## bare Ir(111) surface, (cyclopentadienyl)tris(dimethylamido)hafnium adsorbed, 1.02 nm² cell
r2SCAN+rVV10 results
remark: crowded by its periodic images; the adsorbed molecule has a nearly broken bond
minimum Hf(molecule)–Ir(surface) distance: 2.62 Å
minimum C(molecule)–Ir(surface) distance: 2.12 Å
minimum N(molecule)–Ir(surface) distance: 2.21 Å
Δd_max(Hf–C)/d0 upon adsorption: 117 %
net Bader charge of the adsorbed molecule: 0.42 e